DFT results

| formula | symmetry | functional | remark | result |
|---|---|---|---|---|
| Zr₃Ti₆C₂N | C2/m, monoclinic | GGA-PBEsol | - | heat of formation -0.68 eV/atom |
| Au₂Cu | P4/nmm, tetragonal | r²SCAN | without LO-TO splitting | maximum zone-center phonon frequency (no LO-TO splitting) 210 cm^-1 |
| BaCaAuGa | R3m, rhombohedral | r2SCAN+SOC | - | heat of formation -0.59 eV/atom |
| Al7AsSb6 | R3m | PET-MAD-S 1.6 (machine-learned potential) | - | shear modulus (VRH average) 28.08 GPa; VRH Young's modulus 71.57 GPa; single-crystal elastic constant C11 94.94 GPa; single-crystal elastic constant C12 34.21 GPa; single-crystal elastic constant C13 28.16 GPa; single-crystal elastic constant C33 104.7 GPa |
| Zr3TiF8 | R3m | rVV10 | - | B0 57 GPa |
| HfMo₂Se₂Te₄ | P6̄m2, hexagonal | HSE06 | doubtful: it includes the strain energy of another functional's geometry | heat of formation -0.66 eV/atom |
| antiperovskite Ni₃MgC | - | SevenNet-0 (machine-learned potential) | - | highest zone-center phonon frequency of the computed cell 490.2 cm^-1 |
| ZnTl₂SiP₄ | I4̄2m, tetragonal | rev-vdW-DF2 | - | cell volume per atom 23.2 Å3/atom |